First-principles data

Zr₂WZn [P4/mmm, #123]; r²SCAN; absorption cross section per unit volume of a small sphere in water from 400 to 700 nm: 11 μm²/μm³; absorption cross section per unit volume of a small sphere in water from 700 to 1350 nm: 6.6 μm²/μm³
V₄W₂Al₃ [P1̄, #2]; r²SCAN; absorption cross section per unit volume of a small sphere in water from 400 to 700 nm: 11 μm²/μm³; absorption cross section per unit volume of a small sphere in water from 700 to 1350 nm: 4.5 μm²/μm³
TiNb₁₀ [C2/m, #12]; r²SCAN; absorption cross section per unit volume of a small sphere in water from 400 to 700 nm: 14 μm²/μm³; absorption cross section per unit volume of a small sphere in water from 700 to 1350 nm: 4.0 μm²/μm³
ordered Mo₃Ge₀.₅Si₀.₅ [Pm3̄, #200]; r²SCAN; absorption cross section per unit volume of a small sphere in water from 400 to 700 nm: 8.4 μm²/μm³; absorption cross section per unit volume of a small sphere in water from 700 to 1350 nm: 4.3 μm²/μm³
Mg₅Cu₂Ga₅ [C2/m, #12]; r²SCAN; absorption cross section per unit volume of a small sphere in water from 400 to 700 nm: 9.5 μm²/μm³; absorption cross section per unit volume of a small sphere in water from 700 to 1350 nm: 3.1 μm²/μm³
CaNiPt [Imma]; r²SCAN; absorption cross section per unit volume of a small sphere in water from 400 to 700 nm: 23 μm²/μm³; absorption cross section per unit volume of a small sphere in water from 700 to 1350 nm: 4.9 μm²/μm³
Zr₃NbAl₁₂ [P4mm, #99]; r²SCAN; absorption cross section per unit volume of a small sphere in water from 400 to 700 nm: 11 μm²/μm³; absorption cross section per unit volume of a small sphere in water from 700 to 1350 nm: 4.3 μm²/μm³
Sc₃S₄ [Cmmm, #65]; r²SCAN; absorption cross section per unit volume of a small sphere in water from 400 to 700 nm: 3.7 μm²/μm³; absorption cross section per unit volume of a small sphere in water from 700 to 1350 nm: 20 μm²/μm³
PdIrTe₃ [Cmc2₁, #36]; r²SCAN; absorption cross section per unit volume of a small sphere in water from 400 to 700 nm: 14 μm²/μm³; absorption cross section per unit volume of a small sphere in water from 700 to 1350 nm: 6.4 μm²/μm³
Mg₆AuIn [P4/mmm, #123]; r²SCAN; absorption cross section per unit volume of a small sphere in water from 400 to 700 nm: 8.8 μm²/μm³; absorption cross section per unit volume of a small sphere in water from 700 to 1350 nm: 2.3 μm²/μm³
Ca₄PdGa₃ [Pmm2, #25]; r²SCAN; absorption cross section per unit volume of a small sphere in water from 400 to 700 nm: 30 μm²/μm³; absorption cross section per unit volume of a small sphere in water from 700 to 1350 nm: 6.7 μm²/μm³
Sc4Ir5Al [P4/mmm]; r²SCAN; absorption cross section per unit volume of a small sphere in water from 400 to 700 nm: 20 μm²/μm³; absorption cross section per unit volume of a small sphere in water from 700 to 1350 nm: 4.5 μm²/μm³
MoNi₂Si₂ [P4/mbm, #127]; r²SCAN; absorption cross section per unit volume of a small sphere in water from 400 to 700 nm: 7.4 μm²/μm³; absorption cross section per unit volume of a small sphere in water from 700 to 1350 nm: 4.6 μm²/μm³
CaPdIn [P-62m]; r²SCAN; absorption cross section per unit volume of a small sphere in water from 400 to 700 nm: 28 μm²/μm³; absorption cross section per unit volume of a small sphere in water from 700 to 1350 nm: 4.9 μm²/μm³
BaSrMgGa [F-43m]; r²SCAN; absorption cross section per unit volume of a small sphere in water from 400 to 700 nm: 30 μm²/μm³; absorption cross section per unit volume of a small sphere in water from 700 to 1350 nm: 6.6 μm²/μm³
HfPt₃Al [C2/m, #12]; r²SCAN; absorption cross section per unit volume of a small sphere in water from 400 to 700 nm: 14 μm²/μm³; absorption cross section per unit volume of a small sphere in water from 700 to 1350 nm: 5.1 μm²/μm³
Zr₂ZnGa₃ [Fmmm, #69]; r²SCAN; absorption cross section per unit volume of a small sphere in water from 400 to 700 nm: 11 μm²/μm³; absorption cross section per unit volume of a small sphere in water from 700 to 1350 nm: 5.4 μm²/μm³
NiInSn₃ [C2/m, #12]; r²SCAN; absorption cross section per unit volume of a small sphere in water from 400 to 700 nm: 8.2 μm²/μm³; absorption cross section per unit volume of a small sphere in water from 700 to 1350 nm: 2.0 μm²/μm³
Y₃Mg [P4/mmm, #123]; r²SCAN; absorption cross section per unit volume of a small sphere in water from 400 to 700 nm: 21 μm²/μm³; absorption cross section per unit volume of a small sphere in water from 700 to 1350 nm: 7.3 μm²/μm³
Zr₆ZnC₄ [Cmcm, #63]; r²SCAN; absorption cross section per unit volume of a small sphere in water from 400 to 700 nm: 14 μm²/μm³; absorption cross section per unit volume of a small sphere in water from 700 to 1350 nm: 7.5 μm²/μm³
CaNi₆P₄ [P6̄m2, #187]; r²SCAN; absorption cross section per unit volume of a small sphere in water from 400 to 700 nm: 18 μm²/μm³; absorption cross section per unit volume of a small sphere in water from 700 to 1350 nm: 7.2 μm²/μm³
body-centered tetragonal protactinium; r²SCAN; absorption cross section per unit volume of a small sphere in water from 400 to 700 nm: 9.6 μm²/μm³; absorption cross section per unit volume of a small sphere in water from 700 to 1350 nm: 1.8 μm²/μm³
NbNi₁₂Sn₃ [P4/mmm, #123]; r²SCAN; absorption cross section per unit volume of a small sphere in water from 400 to 700 nm: 15 μm²/μm³; absorption cross section per unit volume of a small sphere in water from 700 to 1350 nm: 2.9 μm²/μm³
YSc₄Sb₅ [Immm, #71]; r2SCAN+rVV10; absorption cross section per unit volume of a small sphere in water from 400 to 700 nm: 13 μm²/μm³; absorption cross section per unit volume of a small sphere in water from 700 to 1350 nm: 4.4 μm²/μm³
Nb₅Ir [Cmmm, #65]; r²SCAN; absorption cross section per unit volume of a small sphere in water from 400 to 700 nm: 12 μm²/μm³; absorption cross section per unit volume of a small sphere in water from 700 to 1350 nm: 2.9 μm²/μm³
Y3AgAl3Sn2 [P-62m]; r²SCAN; absorption cross section per unit volume of a small sphere in water from 400 to 700 nm: 13 μm²/μm³; absorption cross section per unit volume of a small sphere in water from 700 to 1350 nm: 3.8 μm²/μm³
Fe₂Ge₃ [R3̄c, #167]; r²SCAN; absorption cross section per unit volume of a small sphere in water from 400 to 700 nm: 8.1 μm²/μm³; absorption cross section per unit volume of a small sphere in water from 700 to 1350 nm: 2.9 μm²/μm³
Y6Ge2SbSe3 [C2/m]; r2SCAN+rVV10; absorption cross section per unit volume of a small sphere in water from 400 to 700 nm: 14 μm²/μm³; absorption cross section per unit volume of a small sphere in water from 700 to 1350 nm: 5.2 μm²/μm³
PtRh₂S₄ [Fd3̄m, #227]; r²SCAN; absorption cross section per unit volume of a small sphere in water from 400 to 700 nm: 13 μm²/μm³; absorption cross section per unit volume of a small sphere in water from 700 to 1350 nm: 6.1 μm²/μm³
Ir₂Cu₃Zn₄ [C2/m, #12]; r²SCAN; absorption cross section per unit volume of a small sphere in water from 400 to 700 nm: 20 μm²/μm³; absorption cross section per unit volume of a small sphere in water from 700 to 1350 nm: 4.6 μm²/μm³
V₂Mo₃Cr [Cmmm, #65]; r²SCAN; absorption cross section per unit volume of a small sphere in water from 400 to 700 nm: 9.3 μm²/μm³; absorption cross section per unit volume of a small sphere in water from 700 to 1350 nm: 3.8 μm²/μm³
Sr₂Au₃InAl₄ [P4̄m2, #115]; r²SCAN; absorption cross section per unit volume of a small sphere in water from 400 to 700 nm: 22 μm²/μm³; absorption cross section per unit volume of a small sphere in water from 700 to 1350 nm: 6.0 μm²/μm³